DFT results

rev-vdW-DF2 gives solid Ga(C5H6ClO2)3 (C5H6ClO2 has SMILES CC(=O)C(Cl)=C(C)[O-]) (hypothetical C2/c molecular crystal with 2 formula units in the primitive cell, packing taken from the Al analog) (remark: this method missed its lab check on differences between like compounds; this functional's sublimation energies depend on the pseudopotentials) a magnitude of the static lattice energy (vibrations neglected) of 151.3 kJ/mol, an approximate solid-to-gas enthalpy change at 298 K (static energy change − 2RT) of 146.4 kJ/mol, a cohesive energy of the crystal relative to unrelaxed molecules of 156.3 kJ/mol and an energy of the gas-phase optimised molecule relative to the isolated molecule in its crystal conformation of -4.9 kJ/mol.